NaBeAs (P63/mmc) by r²SCAN+rVV10 → calculated Kane energy of the transition across the least direct gap 2.61 eV
Cd2Cl5(CN) (Cm) by r²SCAN+rVV10 → calculated Kane energy of the transition across the least direct gap 0.00 eV
RbZnAs (P6_3/mmc, #194) by r²SCAN+rVV10 → calculated Kane energy of the transition across the least direct gap 7.40 eV, calculated height of the onset of absorption above the band gap 0.05 eV
GeAsSe (Cmc2_1, #36) by r²SCAN+D4 → calculated Kane energy of the transition across the least direct gap 0.15 eV
Li2SiAs2 (I-42d) by r²SCAN+rVV10 → calculated Kane energy of the transition across the least direct gap 0.00 eV
Cs4Sn2Te7 (C2/c, #15) by r²SCAN+rVV10 → calculated Kane energy of the transition across the least direct gap 0.30 eV
antimony telluroiodide (SbTeI) (C2/m, #12) by r²SCAN+D4 → calculated Kane energy of the transition across the least direct gap 0.00 eV
indium(I) iodide (InI) (Pm-3m, #221) by r²SCAN+rVV10 → calculated Kane energy of the transition across the least direct gap 2.83 eV
yttrium pentaphosphide (YP5) (P2_1/m, #11) by DFT-r2SCAN → calculated Kane energy of the transition across the least direct gap 0.48 eV
BaTa2S4 (Pmm2, #25) by r²SCAN+rVV10 → calculated Kane energy of the transition across the least direct gap 1.03 eV
NaAg2HS2 (P3m1, #156) by DFT-r2SCAN → calculated Kane energy of the transition across the least direct gap 2.62 eV, calculated height of the onset of absorption above the band gap 0.05 eV
Si3Cl4F4 (P1, #1) by r²SCAN+rVV10 → calculated Kane energy of the transition across the least direct gap 2.05 eV
Sn2Sb2Se5 (P-3m1, #164) by r²SCAN+rVV10 → calculated Kane energy of the transition across the least direct gap 0.37 eV, calculated height of the onset of absorption above the band gap 0.25 eV
chalcopyrite cadmium tin phosphide (I-42d, #122) by DFT-r2SCAN → calculated Kane energy of the transition across the least direct gap 3.85 eV, calculated height of the onset of absorption above the band gap 0.16 eV
RbAuS (Cmcm, #63), gap: HSE06, wavelength: 589, thickness: 500 by r²SCAN+rVV10 → calculated Kane energy of the transition across the least direct gap 0.35 eV
SrCaSi (P4/nmm) by DFT-r2SCAN → calculated Kane energy of the transition across the least direct gap 0.63 eV, calculated height of the onset of absorption above the band gap 0.13 eV
ordered In0.5Ga0.5S (R3m, #160) by DFT-r2SCAN → calculated Kane energy of the transition across the least direct gap 2.36 eV, calculated height of the onset of absorption above the band gap 0.48 eV
Cd3Ga4MoO12 (Ia-3, #206) by DFT-r2SCAN → calculated Kane energy of the transition across the least direct gap 0.00 eV
thallium bismuth selenide (TlBiSe2) (R-3m, #166), gap: HSE06, wavelength: 589, thickness: 500 by DFT-r2SCAN → calculated Kane energy of the transition across the least direct gap 0.87 eV
POBr9 (P-1, #2) by r²SCAN+D4 → calculated Kane energy of the transition across the least direct gap 0.00 eV
Li2Cd3SiAs4 (P-42m) by DFT-r2SCAN → calculated Kane energy of the transition across the least direct gap 3.34 eV, calculated height of the onset of absorption above the band gap 0.14 eV
Si3Cl4F6 (P-1, #2) by r²SCAN+rVV10 → calculated Kane energy of the transition across the least direct gap 3.53 eV
Na4BaSb2 (R-3m, #166) by r²SCAN+rVV10 → calculated Kane energy of the transition across the least direct gap 3.90 eV, calculated height of the onset of absorption above the band gap 0.07 eV
CsAsH2 (Amm2, #38), gap: HSE06, wavelength: 589, thickness: 500 by r²SCAN+rVV10 → calculated Kane energy of the transition across the least direct gap 0.00 eV